| compound | space group | method | remark | energy of mixing from MgCdHg2Te4 and MgCdHg2Se4 in the P4mm structure [meV/atom] |
|---|---|---|---|---|
| Hg4Cd2Mg2Te3Se5 | I4mm, #107 | r²SCAN | doubtful: the cell and its end members may not have kept one structure | 43.89 |
| Hg4Cd2Mg2TeSe7 | I4mm, #107 | PET-OMat-S (machine-learned potential) | doubtful: the cell and its end members may not have kept one structure | 24.13 |